Computed values

surface decomposition of SiClI3* to SiI3* + Cl* on the Si termination of tetragonal-phase MoSi2(112)
functional: harmonic transition-state theory on r²SCAN+rVV10//rev-vdW-DF2
remark: the same calculation in rev-vdW-DF2 missed its lab check on barriers; the barrier may be far too high, as the path may not begin at the reactant's lowest pose; DFT didn't follow the whole path; an earlier saddle may be higher
log10 of the backward rate constant in s⁻¹ (300 °C, per site at unit coverages): -0.6
log10 of the reaction probability per collision from the gas (300 °C): 0.0

the reaction Ni(iPr-dad)2* → Ni(CH3CH(CH3)NCHCHNC(CH3)CH3)(iPr-dad)* + H* on Al/Ni-terminated NiAl(110), iPr-dad: 1,4-diisopropyl-1,4-diazabutadiene
functional: harmonic transition-state theory on RPBE//rev-vdW-DF2
log10 of the backward rate constant in s⁻¹ (300 °C, per site at unit coverages): 11.2
log10 of the reaction probability per collision from the gas (300 °C): -18.2

H2_ads → 2 H_ads on Ru(0001) (CH2CHCHCH2 precoverage = 2.0 nm⁻²), surface cell area 1.02 nm²
functional: harmonic transition-state theory on optB88-vdW//rev-vdW-DF2
remark: the same calculation in rev-vdW-DF2 missed its lab check on clean surfaces' barriers
log10 of the backward rate constant in s⁻¹ (300 °C, per site at unit coverages): 8.0
log10 of the reaction probability per collision from the gas (300 °C, if the layer doesn't block it): 0.0

the reaction CH3CH(CH3)NCHCHNC(CH3)CH3* → CH3CH(CH3)NCHCHNC(CH2)CH3* + H* on Ni/Si-terminated NiSi(111)
functional: harmonic transition-state theory on optB88-vdW//rev-vdW-DF2
remark: the same calculation in rev-vdW-DF2 missed its lab check on barriers
log10 of the backward rate constant in s⁻¹ (300 °C, per site at unit coverages): -1.4

reaction SiN(CH3)2* + H* → HN(CH3)2* + Si* on Si-terminated C54-TiSi2(111)
functional: harmonic transition-state theory on r²SCAN+rVV10//rev-vdW-DF2
remark: the same calculation in rev-vdW-DF2 missed its lab check on barriers; the surface itself rearranges; the saddle is only one stage's, and another may be higher; DFT didn't follow the whole path
log10 of the backward rate constant in s⁻¹ (300 °C, per site at unit coverages): 4.5

reaction RhCp(CO)2* → Rh(CO)2* + (Cp)* on Rh(211)
functional: harmonic transition-state theory on rev-vdW-DF2
remark: this method missed its lab check on barriers; it probably has a faster way to split; no saddle was found on the path
log10 of the backward rate constant in s⁻¹ (300 °C, per site at unit coverages): 10.2
log10 of the reaction probability per collision from the gas (300 °C): 0.0

the reaction Al(C2H5)3Cl* + Cu* → Al(C2H5)2Cl* + Cu(C2H5)* on Al-terminated θ-CuAl2(001)
functional: harmonic transition-state theory on optB88-vdW//rev-vdW-DF2
remark: the same calculation in rev-vdW-DF2 missed its lab check on barriers; the path may rise further; only an estimate, as no saddle converged
log10 of the backward rate constant in s⁻¹ (300 °C, per site at unit coverages): 5.4

the reaction Ir(CH2CHCH2)3* + H* → Ir(CH2CHCH2)2* + CH3CHCH2* on Al/Ir-terminated IrAl(110)
functional: harmonic transition-state theory on r²SCAN+rVV10//rev-vdW-DF2
remark: the same calculation in rev-vdW-DF2 missed its lab check on barriers; a bond is so stretched that an adsorbate may be little more than its pieces; only an estimate, as no saddle converged
log10 of the backward rate constant in s⁻¹ (300 °C, per site at unit coverages): -18.0

Al(N(CH3)2)2 + CoCl2 → Al(N(CH3)2)2Cl + CoCl (all species adsorbed, CoAl(110), Al/Co termination)
functional: harmonic transition-state theory on RPBE//rev-vdW-DF2
remark: the program warned about an electronic state
log10 of the backward rate constant in s⁻¹ (300 °C, per site at unit coverages): 2.0

CH3OH* → CH2OH* + H* on the Al-terminated Al3Ti(110) surface
functional: harmonic transition-state theory on RPBE//rev-vdW-DF2
remark: a lower minimum than the products' lies just after the saddle
log10 of the backward rate constant in s⁻¹ (300 °C, per site at unit coverages): 2.2

the reaction Mo(NH3)Cl3* → MoCl3* + NH3* on Mo/N-terminated β-Mo2N(001)
functional: harmonic transition-state theory on RPBE//rev-vdW-DF2
remark: the program warned about an electronic state; the barrier may be far too high, as the path may not begin at the reactant's lowest pose
log10 of the backward rate constant in s⁻¹ (300 °C, per site at unit coverages): 6.1

surface reaction H2O(ads) + I(ads) → HI(ads) + OH(ads) on the Si-terminated (011) surface of MnP-type RhSi (lattice parameters b < a < c)
functional: harmonic transition-state theory on rev-vdW-DF2
remark: this method missed its lab check on barriers; the saddle is mainly another motion than the bond's breaking
log10 of the backward rate constant in s⁻¹ (300 °C, per site at unit coverages): 11.1

surface reaction *HCl → *Cl + *H on the Mo(110) surface already carrying 8.9 chlorine atoms per nm², surface cell area 1.12 nm²
functional: harmonic transition-state theory on rev-vdW-DF2
remark: this method missed its lab check on clean surfaces' barriers; the layer rearranges into a higher form than its reference, and a lower one may exist; the barrier may be too high, as the path starts above the reactants' lowest state
log10 of the backward rate constant in s⁻¹ (300 °C, per site at unit coverages): 2.6

surface reaction Al(CH3)3Cl(ads) + ScCl2(ads) → Al(CH3)2Cl(ads) + Sc(CH3)Cl2(ads) on Al/Sc-terminated Al3Sc(111)
functional: harmonic transition-state theory on rev-vdW-DF2
remark: this method missed its lab check on barriers; the saddle is only one stage's, and another may be higher; DFT didn't follow the whole path
log10 of the backward rate constant in s⁻¹ (300 °C, per site at unit coverages): 5.7

the reaction Ir(cyclo[C(CH2)CHCHCHCH])(chd)* → Ir(chd)* + cyclo[C(CH2)CHCHCHCH]* on Ir(211), chd: 1,3-cyclohexadiene
functional: harmonic transition-state theory on RPBE//rev-vdW-DF2
remark: an earlier saddle may be higher
log10 of the backward rate constant in s⁻¹ (300 °C, per site at unit coverages): 4.0

reaction Al(CH3)2Cl(a) → Al(CH3)2(a) + Cl(a) on Al-terminated γ-TiAl(110)
functional: harmonic transition-state theory on optB88-vdW//rev-vdW-DF2
remark: the same calculation in rev-vdW-DF2 missed its lab check on barriers; a lower minimum than the products' lies just after the saddle
log10 of the backward rate constant in s⁻¹ (300 °C, per site at unit coverages): 12.8

reaction step from WO2Cl2* and AlH3* to AlH3Cl* and WO2Cl* on the W(110) facet
functional: harmonic transition-state theory on optB88-vdW//rev-vdW-DF2
remark: the same calculation in rev-vdW-DF2 missed its lab check on barriers
log10 of the backward rate constant in s⁻¹ (300 °C, per site at unit coverages): -2.8

the reaction Si2H6* → SiH3SiH2* + H* on Co/Si-terminated CoSi2(110)
functional: harmonic transition-state theory on RPBE//rev-vdW-DF2
remark: a bond is so stretched that an adsorbate may be little more than its pieces; it probably has a faster way to split; no saddle was found on the path; a reactant or product has no intact minimum; further bonds break past the saddle
log10 of the backward rate constant in s⁻¹ (300 °C, per site at unit coverages): 4.1

SiF2CH3* → SiFCH3* + F* on the Si-terminated TaSi2(10-12) surface
functional: harmonic transition-state theory on optB88-vdW//rev-vdW-DF2
remark: the same calculation in rev-vdW-DF2 missed its lab check on barriers; the saddle has no imaginary mode on a rigid slab; a lower minimum than the products' lies just after the saddle
log10 of the backward rate constant in s⁻¹ (300 °C, per site at unit coverages): 13.1